Calculated properties

1. Ag<sub>2</sub>Bi<sub>2</sub>WO<sub>7</sub> in Cc, No. 9: optB86b-vdW ρ<sub>calc</sub> 8.81 g/cc, energy above the convex hull of competing phases 56 meV per atom
2. NaTlS in Pnma, No. 62: GGA-PBEsol volume per atom 24.0 A^3/atom